## LiAg₃Ir₂O₆ (C2/m, No. 12), -3% [010] uniaxial strain
DFT-PBEsol results
net magnetization: 0.00 μB per atom

## GeBi₂Sb₂Te₇ (P3m1, No. 156)
rVV10 results
cell volume per atom: 33.9 A^3/atom

## InAuO (Cmme, No. 67), at a pressure of 3 GPa
DFT-PBE results
DOS within ~0.2 eV of E_F: 0.087 states/eV per atom

## SnTiO₃ (Amm2, No. 38)
DFT (r2SCAN) results
CBM effective mass: 1.11 m₀

## GaAlN₂ (Pmc2₁, No. 26)
GW (G0W0 from PBE) results
theoretical direct band gap: 4.360 eV

## LiInO₂ (I4₁/amd, No. 141), biaxial ε_∥ = -1.2%, (001) plane
WC results
theoretical direct band gap: 2.253 eV

## BaMnPbBi (Imm2, No. 44)
MACE-MPA-0 (machine-learned potential) results
cell volume per atom: 33.5 A^3/atom

## Ba₂ZrNbO₆ (P4/mmm, No. 123)
DFT-PBE results
DOS within ~0.2 eV of E_F: 0.234 states/eV per atom
shear modulus (VRH average): 89.15 GPa
Hill-averaged Young's modulus: 225.1 GPa
polycrystalline Poisson's ratio ν (Hill average): 0.263
longitudinal acoustic velocity (polycrystalline average): 6.615 km/s
polycrystalline transverse sound velocity: 3.753 km/s

## Li2Pd3SN8 (R-3m)
MACE-MPA-0 (machine-learned potential) results
formation enthalpy: 0.90 eV atom⁻¹

## TiGeO₄ (Pnc2, No. 30)
DFT-PBE results
remark: without LO-TO splitting
ω_max(Γ): 768 cm-1

## In₂GaAlO₆ (P-6m2, No. 187)
MACE-MPA-0 (machine-learned potential) results
cell volume per atom: 11.6 A^3/atom

## SiSn (P-3m1, No. 164)
revTPSS results
remark: doubtful
DOS within ~0.2 eV of E_F: 0.269 states/eV per atom